Formula  Symmetry  Case  Method  Result
Zr5Si3  P-31m  Al substituting for Si, 1 in 18  r2SCAN+SOC  electronic density of states near the Fermi level (within about 0.4 eV) 0.485 states/eV per atom
C15 TaV2  Fd-3m, no. 227  Cd_V defect, site fraction 1/16  vdW-DF-cx  electronic density of states near the Fermi level (within about 0.4 eV) 0.950 states/eV per atom
TaVGe  P-62m, no. 189  Sn_V defect, site fraction 1/9  vdW-DF2  electronic density of states near the Fermi level (within about 0.4 eV) 0.822 states/eV per atom; net μ_spin per cell 0.004 Bohr magnetons; maximum site-projected spin moment 0.001 Bohr magnetons
LaRuGe  P4/nmm, no. 129  -  PBEsol  electronic density of states near the Fermi level (within about 0.4 eV) 0.708 states/eV per atom
Ti2TaNbC4  Pmmm, no. 47  neutral V_Nb defect, 32 atoms/cell  PBEsol  electronic density of states near the Fermi level (within about 0.4 eV) 0.286 states/eV per atom
In8N5As3  P3m1, no. 156  -  r2SCAN+SOC  electronic density of states near the Fermi level (within about 0.4 eV) 0.084 states/eV per atom
Y4CuSeS2  P2/m, no. 10  Te_Se defect, site fraction 1/4  LDA  electronic density of states near the Fermi level (within about 0.4 eV) 0.540 states/eV per atom
NbCoAl5  P4/mmm, no. 123  neutral Co_Al defect (11-fold site), 28 atoms/cell  TM  electronic density of states near the Fermi level (within about 0.4 eV) 0.442 states/eV per atom
TiCr2  Fd-3m, no. 227  Sb_Ti defect, doped with 25% antimony  r²SCAN  electronic density of states near the Fermi level (within about 0.4 eV) 0.618 states/eV per atom
Hf2Zr3N4  P-3m1, no. 164  neutral V_Zr defect (6-fold site), 36 atoms/cell  r²SCAN  electronic density of states near the Fermi level (within about 0.4 eV) 0.343 states/eV per atom
ScCuSnSe2Te  Cmcm  -  PBEsol  electronic density of states near the Fermi level (within about 0.4 eV) 0.138 states/eV per atom
TiAl5  C2/m  Ga substituting for Al (site 1 of 3), 1 in 30  HSE06  electronic density of states near the Fermi level (within about 0.4 eV) 0.473 states/eV per atom